[r2SCAN+rVV10] ordered Pb2SnSe0.5S0.5Te2 (space group No. 5) (remark: doubtful: the cell and its end members may not have kept one structure): formation energy referenced to the Imm2 phases of Pb2SnSeTe2 and Pb2SnSTe2 = 0.171 meV/atom